DFT results

revPBE gives Ti<sub>4</sub>MoCAs<sub>4</sub> (P3m1, trigonal) a density of electronic states g(E) within roughly 0.2 eV on either side of the Fermi level of 0.884 states/eV per atom, a spin polarization near the Fermi level of -1.19 % and a largest on-site spin moment of 0.462 Bohr magnetons.
r2SCAN gives MnPtNi<sub>2</sub> (R-3m, rhombohedral) (remark: not the ground state) a density of electronic states g(E) within roughly 0.2 eV on either side of the Fermi level of 0.812 states/eV per atom, an average v<sub>F</sub> of 3.694 10⁵ m/s, a spin polarization near the Fermi level of -57.42 % and a largest on-site spin moment of 3.534 Bohr magnetons.
LDA predicts that Au<sub>5</sub>Sb (R32, rhombohedral) has a density of electronic states g(E) within roughly 0.2 eV on either side of the Fermi level of 0.277 states/eV per atom.
PBEsol gives Co<sub>2</sub>C (Pnnm, orthorhombic) (+1.5% shear strain between [001] and [010]) a density of electronic states g(E) within roughly 0.2 eV on either side of the Fermi level of 0.938 states/eV per atom, a ΔE vs. the undeformed cell of 0.662 meV atom⁻¹ and a shear stress σ<sub>s</sub> of 1.590 GPa.
PBE gives Co<sub>2</sub>Pd (P-3m1, trigonal) (-1.5% uniaxial strain along [0001]) a density of electronic states g(E) within roughly 0.2 eV on either side of the Fermi level of 0.899 states/eV per atom, an average v<sub>F</sub> of 3.613 10⁵ m/s, a spin polarization near the Fermi level of -64.06 %, a largest on-site spin moment of 1.800 Bohr magnetons, a ΔE vs. the undeformed cell of 2.796 meV atom⁻¹ and a σ (uniaxial, tension positive) of -4.529 GPa.
PBE gives CdPbSe<sub>2</sub> (P4/mmm, tetragonal) a density of electronic states g(E) within roughly 0.2 eV on either side of the Fermi level of 0.168 states/eV per atom.
WC gives VCrH (Cm, monoclinic) (+3% biaxial strain in the (001) plane) a density of electronic states g(E) within roughly 0.2 eV on either side of the Fermi level of 0.625 states/eV per atom and an average v<sub>F</sub> of 2.929 10⁵ m/s.
As measured, Sn (I41/amd) has a Young's modulus of 49.9 GPa (cast). As measured, Sn (β-Sn (white), I41/amd) has a shear modulus of 19.9 GPa. PBEsol predicts that bct Sn (I4/mmm, tetragonal) has a density of electronic states g(E) within roughly 0.2 eV on either side of the Fermi level of 0.540 states/eV per atom, an average v<sub>F</sub> of 15.31 10⁵ m/s, a Voigt–Reuss–Hill shear modulus of 12.54 GPa, a Hill-averaged Young's modulus of 35.00 GPa, a C<sub>11</sub> of 61.10 GPa and a C<sub>12</sub> of 50.72 GPa.
PW91 gives B27 TiSi a density of electronic states g(E) within roughly 0.2 eV on either side of the Fermi level of 0.316 states/eV per atom.
rSCAN predicts that O$_6$Pb$_2$RuSn (P4/mmm) has a density of electronic states g(E) within roughly 0.2 eV on either side of the Fermi level of 0.199 states/eV per atom, a spin polarization near the Fermi level of -87.28 % and a largest on-site spin moment of 1.417 Bohr magnetons.
revPBE predicts that TlBi2 (P6/mmm) has a density of electronic states g(E) within roughly 0.2 eV on either side of the Fermi level of 0.511 states/eV per atom and an average v<sub>F</sub> of 9.985 10⁵ m/s.
PBE predicts that Sr<sub>2</sub>BiNbO<sub>6</sub> (P4/mmm, tetragonal) (at 10 GPa) has a density of electronic states g(E) within roughly 0.2 eV on either side of the Fermi level of 0.131 states/eV per atom.
PBE gives CoAl (C2/m) (spins ferromagnetic) a density of electronic states g(E) within roughly 0.2 eV on either side of the Fermi level of 0.691 states/eV per atom, a spin polarization near the Fermi level of -24.84 % and a largest on-site spin moment of 0.555 Bohr magnetons.
PBE predicts that B<sub>2</sub>NAs (P3m1, trigonal) has a density of electronic states g(E) within roughly 0.2 eV on either side of the Fermi level of 0.027 states/eV per atom.
PBEsol gives WSiC<sub>2</sub> (P3m1, trigonal) (-3% biaxial strain in the (0001) plane, other dimensions held) a density of electronic states g(E) within roughly 0.2 eV on either side of the Fermi level of 0.404 states/eV per atom.
r2SCAN predicts that B<sub>2</sub>SbN (P-4m2, tetragonal) has a density of electronic states g(E) within roughly 0.2 eV on either side of the Fermi level of 0.348 states/eV per atom and an average v<sub>F</sub> of 6.165 10⁵ m/s.